formula; symmetry; system; method; remark; result; observed
Ag2CdGeS4; Pmn21; -; r²SCAN; -; K0 59 GPa; -
In2LiNaTe8Zn4; P-4; -; HSE06, with r2SCAN's spin-orbit correction; -; theoretical band gap energy Eg of the photodiode material 1.40 eV; -
BiCsO3 (11-20); P6_3/mmc; -; r2SCAN+rVV10; -; surface formation energy 0.33 J/m^2; -
Hf3K2O8; Cmcm; -; HSE; -; "theoretical smallest valence-to-conduction band separation at the same k-point 3.39 eV; mass density 5.56 g/cm³; energy relative to competing phases 62 meV/atom"; -
HgHoSc; Pnma; -; GGA-PBEsol; -; "minimum plasma frequency over all directions 1.36 eV; maximum directional plasma frequency ωp,max 1.48 eV; rms electron velocity at the Fermi level 2.15 10⁵ m/s; product of bulk resistivity and electron mean free path 56.7 10⁻¹⁶ Ω m²; product of bulk resistivity and mean free path along the most favourable axis 53.9 10⁻¹⁶ Ω m²; product of bulk resistivity and mean free path along the least favourable axis 59.3 10⁻¹⁶ Ω m²"; -
K6O6Rb6W; R-3; -; r²SCAN; -; net magnetization 0.00 Bohr magnetons per atom; -
Be4CuSi; F-43m; spin-orbit: if heavy; linear response in r2SCAN; -; electron-phonon mass enhancement parameter λ at the r2SCAN level, after any spin-orbit coupling correction 0.59; -
C3Mo4 (31-1); C2/m; -; DFT-LDA; -; surface formation energy 1.56 J/m^2; -
Al20Li4O31; P1; -; r²SCAN; -; mean atomic volume 9.0 Å^3/atom; -
KO2Ta; R3m; -; r²SCAN; -; mean atomic volume 12.6 Å^3/atom; -
MnO5SiTi; P-1; -; r2SCAN+U; -; net magnetization 0.00 Bohr magnetons per atom; -
LiInTe2; Pna21; -; r2SCAN+rVV10; -; static k value 8.8; LiInTe2 (tetragonal, I-42d): static permittivity = 7.9
B6Dy2Ni3; Cmmm; compare: mixture; DFT-LDA; 4f moments left out; maximum local magnetic moment (LDA) 0.00 μB; -
Ga2PtTe7V2; P3m1; -; r2SCAN+D4; -; net magnetization 0.00 Bohr magnetons per atom; -
ClInS2Sb2Se2; C2/m; -; HSE; -; "theoretical smallest valence-to-conduction band separation at the same k-point 2.00 eV; theoretical band gap with SOC 1.84 eV"; -
LiMn2Te3; Imm2; -; r²SCAN; -; "modulus of rigidity 5 GPa; Young's modulus E 14 GPa"; -
B4BiHf4S; P-6m2; -; r²SCAN; -; mean atomic volume 13.9 Å^3/atom; -
Si2Te3; P1; -; HSE; -; net magnetization 0.00 Bohr magnetons per atom; -
molybdenite (MoS2); P6_3/mmc; (0001)-oriented surface; r2SCAN+rVV10; -; surface formation energy 0.19 J/m^2; -
AsNaP2S6; P2_1; -; r²SCAN; -; "mass density 2.48 g/cm³; cohesive energy 3.31 eV per atom"; -
Ni2InGa; Pmm2; spin-orbit: if heavy; r²SCAN; -; "ρel-ph (T = 300 K, lowest-resistivity direction) 3.74 uOhm cm; resistivity anisotropy ρ_max/ρ_min 8.56; ρph(77 K) from Ziman's formula (r2SCAN, with any SOC correction) 1.43 uOhm cm; r2SCAN phonon-limited temperature coefficient of resistivity α at room temperature with any correction for spin-orbit coupling 0.361 % per K; electron Drude lifetime τD at room temperature from r2SCAN, with spin–orbit correction if any 19.5 fs; r2SCAN plasma energy including any spin-orbit correction 5.26 eV"; -
HfO8W3; P3m1; temperature: 300, grain: 50; Boltzmann equation in r2SCAN+U; -; "average lattice thermal conductivity at room temperature from the Boltzmann transport equation with r2SCAN+U 15.51 W/mK; r2SCAN+U BTE phonon thermal conductivity κph in the direction of poorest heat conduction at room temperature 12.03 W/mK; κL,max/κL,min at room temperature from the r²SCAN+U phonon BTE 1.43; mean relative phonon linewidth at room temperature (BTE, r2SCAN+U) 0.77 %; wave-like tunneling fraction of the lattice thermal conductivity at room temperature from the Boltzmann transport equation with r2SCAN+U 1.27 %; κl,avg at room temperature and grain size d = 50 nm from r²SCAN+U 6.3 W/mK"; -
GeW18O38; P3; -; r2SCAN+U; -; formation energy from the elements -1.90 eV per atom; -
Ba2GaO5Y (100); P2_1/c; -; r²SCAN; -; surface formation energy 0.89 J/m^2; -
Lu2O4; P-3m1; -; r²SCAN; -; "mass density 8.93 g/cm³; energy relative to competing phases 157 meV/atom; cohesive energy 6.40 eV per atom"; -
BaGa3Ge15In5Sr3 (3-1-21); R3; -; r²SCAN; may be polar; surface formation energy 0.74 J/m^2; -
ErPt2 (331); Fd-3m; -; r²SCAN; -; surface formation energy 1.64 J/m^2; -
zincblende CdSe; -; temperature: 300, grain: 50; r²SCAN; -; "κL along the highest-κ direction at room temperature (r2SCAN, BTE) 8.18 W/mK; lattice contribution to the thermal conductivity at room temperature (directional average, single isotope per element, r2SCAN + BTE) 8.44 W/mK; four-phonon (4ph) share of scattering among the phonons responsible for heat transport at room temperature from the Peierls–Boltzmann equation in r2SCAN 37.3 %; thermal-conductivity-weighted median phonon mean free path at room temperature from r2SCAN BTE calculations 180.6 nm; a-axis lattice thermal conductivity at room temperature (r2SCAN, phonon BTE) 8.18 W/mK; lattice thermal cond. κ_latt ∥ b (T = 300 K, r2SCAN, Boltzmann eq.) 8.18 W/mK"; CdSe (hexagonal, point group 6mm, P63mc): thermal conductivity = 6.2 W/(m K) (single crystal, in the basal plane, 293 K)
AsGaGe8; Imm2; -; HSE; -; mean atomic volume 23.0 Å^3/atom; -
K4MgP14; P1; -; r²SCAN; -; mean atomic volume 27.9 Å^3/atom; -
AgBaCuSiTe4; P3_1; temperature: 300; Boltzmann equation in PET-MAD, on a structure that the potential relaxed and DFT didn't; -; "orientationally averaged κph at room temperature from the BTE with MLIP force constants 0.59 W/mK; lattice thermal conductivity along the most conductive direction at room temperature from the Boltzmann transport equation with a machine-learned potential 0.59 W/mK; LTC in the most thermally resistive direction at room temperature from the phonon Boltzmann equation with MLIP force constants 0.58 W/mK; ratio of maximum to minimum directional lattice thermal conductivity at room temperature from the Boltzmann transport equation with a machine learning interatomic potential 1.00; average lattice thermal conductivity without isotope scattering at room temperature from the Boltzmann transport equation with a machine-learned interatomic potential 0.61 W/mK; average phonon linewidth-to-frequency ratio at room temperature from the Boltzmann transport equation with a machine-learned interatomic potential 4.35 %"; -
OTaTi2Zr3; Fd-3m; -; r²SCAN; -; "mass density 7.70 g/cm³; energy relative to competing phases 80 meV/atom; cohesive energy 6.13 eV per atom; DOS at the Fermi level 1.13 per eV per atom"; -